We ran PBEsol on HSE06 geometries on Ir at the Sn position in rutile tin(IV) oxide (space group P42/mnm, no. 136) (charge +2, spin 1/2, about D2h symmetry, nucleus: Sn with 6 O at 2.05 to 2.12 Å, 3.22 Å from the atom with the most spin, mean of 2 alike) (remark: the isotropic part lacks core polarization) and found that its isotropic ¹¹⁹Sn hyperfine coupling constant A_iso is 99.2 MHz and its anisotropic ¹¹⁹Sn hyperfine coupling constant b (A∥ = a + 2b) is -1.40 MHz.